With PBEsol+DMFT, we obtain for Tl2CdMnF6 (No. 225) a largest lasting moment of a d shell in the paramagnet of 4.900 μB and a largest instantaneous moment of a d shell of 4.910 μB.
Calculations on a calcium-on-rubidium substitution in Rb2PdAgF6 (No. 139) (1/6 substitution) with PBEsol+DMFT yield a largest lasting moment of a d shell in the paramagnet of 1.551 μB and a largest instantaneous moment of a d shell of 1.716 μB.
Calculations on CrAg3S4 (I-42m) with PBEsol+DMFT yield a largest lasting moment of a d shell in the paramagnet of 1.094 μB and a largest instantaneous moment of a d shell of 2.181 μB.
Calculations on α-divanadium pentoxide with PBEsol+DMFT yield a largest lasting moment of a d shell in the paramagnet of 0.036 μB and a largest instantaneous moment of a d shell of 1.462 μB.
Calculations on the (110) surface of Fe5Ir (P4/mmm) (7.9 Å film) with PBEsol+DMFT yield a largest lasting moment of a d shell in the paramagnet of 2.631 μB and a largest instantaneous moment of a d shell of 2.836 μB.
Calculations on a nickel-on-tin substitution in cobalt distannide (No. 140) (25% Ni doping) with PBEsol+DMFT yield a largest lasting moment of a d shell in the paramagnet of 0.217 μB and a largest instantaneous moment of a d shell of 1.402 μB.
With PBEsol+DMFT, we obtain for a (0001) film of cobalt metal (about 10 Å thick, with iron in place of the outermost cobalt) a largest lasting moment of a d shell in the paramagnet of 1.935 μB, a largest instantaneous moment of a d shell of 2.475 μB and a mass enhancement of the quasiparticles of 2.854.
Calculations on a neutral Pt vacancy in Fe3PtNi4 (I4/mmm) (32-atom cell) with PBEsol+DMFT yield a largest lasting moment of a d shell in the paramagnet of 2.621 μB and a largest instantaneous moment of a d shell of 2.818 μB.
Calculations on Rh3Cu3S8 (No. 166) with PBEsol+DMFT yield a largest lasting moment of a d shell in the paramagnet of 0.061 μB and a largest instantaneous moment of a d shell of 1.207 μB.
Calculations on the (11-20) surface of Mn2Fe2Co (R3m) (3.6 Å film) with PBEsol+DMFT yield a largest lasting moment of a d shell in the paramagnet of 3.565 μB and a largest instantaneous moment of a d shell of 3.717 μB.
With PBEsol+DMFT, we obtain for neutral vanadium on the niobium site (site 2 of 2) in Nb2WVS8 (No. 25) (cell size N_atoms = 24) a largest lasting moment of a d shell in the paramagnet of 0.831 μB and a largest instantaneous moment of a d shell of 1.924 μB.
With PBEsol+DMFT, we obtain for Sc2V2GeSi (No. 99) a largest lasting moment of a d shell in the paramagnet of 0.295 μB and a largest instantaneous moment of a d shell of 1.891 μB.